{"compound": "Sc5InN6", "space_group": "P4/mmm", "method": "PET-OMat-S+D3(BJ) (machine-learned potential)", "lowest zone-center optical phonon frequency (negative if imaginary) [cm^-1]": 101.6}